At the r²SCAN level, a randomly substituted solid solution of Au0.254Rh0.746 in Fm-3m shows an atomic volume of 14.7 A^3/atom.
According to r2SCAN+rVV10, a randomly substituted solid solution of CdSTe (Te fraction 0.1) in P63mc has an atomic volume of 25.9 A^3/atom.
According to r2SCAN+rVV10, In5AgTe8 in P-42m has an atomic volume of 34.9 A^3/atom.
At the r2SCAN+rVV10 level, Ag2CdSnSeS3 in Cm shows an atomic volume of 24.9 A^3/atom.